Calculated properties

Q: What does PBEsol give for migration of F along a Σ3 [1-10](111) symmetric tilt grain boundary in fcc-Cu (remark: the same calculation in r2SCAN missed its lab check)?
A: The energy of the substitutional F above the most stable state of F there is 0.00 eV, the energy of the pair of substitutional F and a vacancy on Cu sites above the most stable state of F there is 0.60 eV and the energy of the interstitial F above the most stable state of F there is 0.92 eV.